DFT results

According to HSE06 on r2SCAN geometries, a Ga atom (bonded to 5 O at 1.85 to 1.98 Å) in amorphous In-Ga-Zn oxide (In:Ga:Zn = 3:2:1) (defect-free, quenched sample 1) (remark: such values missed their lab check; a learned potential made the glass) has a C_Q(⁷¹Ga) of -10.6 MHz.
According to CCSD(T)//ωB97X-D3(BJ), the gas-phase dissociation ZrCp(OH) → Zr(OH) + Cp (remark: not checked against measurements) has a bond dissociation energy at 0 K of 4.54 eV.
At the PBEsol on r2SCAN+rVV10 geometries level, rutile TiO2 with 1 Sc for Ti and 1 F for O in 16 formula units (lowest arrangement found, stress-free, space group Cm, the ideal rutile cell's axes a ≤ b) (remark: this method missed its lab check) shows an ε$_{∞}$ along a of 6.92, an ε$_{∞}$ (E ∥ b) of 6.92 and a clamped-ion dielectric constant in the c direction of 8.28.
At the r2SCAN + T-matrix and Boltzmann transport level, P incorporated on the N sublattice in wurtzite InN (neutral defect, directionally averaged) (remark: this method missed its lab check) shows a 300 K lattice thermal conductivity at a defect density of 1E17 cm-3 of 118 W/(m K), a κ$_{ph}$ (T = 300 K, n$_{def}$ = 1 × 10¹⁸ cm⁻³) of 116 W/(m K), a lattice heat conductivity for 1 × 10¹⁹ defects per cubic centimeter at 300 K of 106 W/(m K), a lattice thermal conductivity κ$_{L}$ (300 K, 1e20 defects/cm³) of 69.7 W/(m K) and a lattice part of the thermal conductivity at 300 K with 1 × 10²¹ defects per cm³ of 29.9 W/(m K).